DFT results

r²SCAN+rVV10 predicts that the (0001) surface of CdIn2S4 (P-3m1) has an ionization potential of 4.9 eV. r²SCAN gives the TaLaBa2O6(111) surface (C2/m, #12) an ionization potential of 5.5 eV. r²SCAN+rVV10 gives the ordered Ge0.5Si0.5S2(110) surface (I-4, #82) an ionization potential of 6.2 eV. r²SCAN predicts that the (010) surface of HgCd2S3 (Cc) has an ionization potential of 6.2 eV. r²SCAN+rVV10 predicts that the SnGa2Te(110) surface (I-42d, #122) has an ionization potential of 4.6 eV. r²SCAN gives the Sc2PbTe4(001) surface (P2/m, #10) an ionization potential of 4.2 eV. r²SCAN predicts that the Hg2MgSe3(010) surface (Imm2, #44) has an ionization potential of 6.0 eV. r²SCAN+rVV10 predicts that the BeCdS2(100) surface (Pna21, #33) has an ionization potential of 6.5 eV. r²SCAN+rVV10 gives the ordered HgTe0.8Se0.2(11-20) surface (R3m, #160) an ionization potential of 5.1 eV. r²SCAN gives the Pb2Te3O8(100) surface (Cmcm, #63) an ionization potential of 5.7 eV. r²SCAN predicts that the (210) surface of CsH2PO2 (Pnma) has an ionization potential of 6.2 eV. r²SCAN+rVV10 predicts that the NaSi2N3(110) surface (Cmc21, #36) has an ionization potential of 4.6 eV.